Computed values

LiNiOS [R3m]
functional: MS2
computed VBM–CBM gap: 0.00 eV

SbNbTe5 [Pm]
functional: PET-OMat-S (machine-learned potential)
remark: without LO-TO splitting
highest-frequency Γ mode without LO–TO splitting: 280 cm^-1

GeSi2 [Cm], P = 4 GPa
functional: GFN1-xTB (tight binding)
volume per atom: 21.8 Å3/atom

PtHgIn [P3m1], -1.2% biaxial strain in the (0001) plane
functional: PBEsol
DOS within ~0.2 eV of EF: 0.394 states/eV per atom
strain energy: 2.417 meV/atom
direction-averaged in-plane stress σip (positive for tension): -1.472 GPa

rutile TiO2 [P42/mnm], -0.5% biaxial strain in the (001) plane
functional: AM05
strain energy: 0.704 meV/atom
direction-averaged in-plane stress σip (positive for tension): -1.816 GPa

Re2Se3Te [P3m1]
functional: PBE+D3(BJ)
DOS within ~0.2 eV of EF: 0.788 states/eV per atom
spin polarization ratio near the Fermi energy: 17.71 %
largest atomic spin magnetic moment: 0.299 μ_B

MoRu [P4/mmm], at the lattice parameters of TaRu
functional: LDA (VWN)
DOS within ~0.2 eV of EF: 1.661 states/eV per atom
mean Fermi velocity ⟨vF⟩: 3.858 10⁵ m/s

In2PAs [R3m]
functional: GFN1-xTB (tight binding)
Hill shear modulus: 19.17 GPa
Hill Young's modulus EH: 51.99 GPa
ΔE (vs. P3m1 phase): -6.61 meV/atom
νH: 0.356
calculated Vickers hardness (empirical relation): 2.895 GPa
longitudinal wave speed cL in a polycrystal: 4.094 km s⁻¹